r2SCAN gives UNiAs2 (P4/nmm, #129) (remark: not the ground state) a density of states within about 0.2 eV of the Fermi energy of 0.757 states/eV per atom, a spin polarization around the Fermi energy of 71.43 % and a largest on-site spin moment of 1.885 μB.
HSE06 predicts that Ba3As2S8 (P-3m1, #164) ((0001) plane strained biaxially by +1.5%) has a computed energy gap of 2.39 eV.
BEEF-vdW gives HfTiPt2Cu2In2 (I-4) an average volume per atom of 17.8 Å³/atom.
r2SCAN predicts that Cs2AgAuSe2 (P-6m2) has a frequency of the lowest Γ-point optical mode (negative values denote imaginary frequencies) of 33.21 cm⁻¹.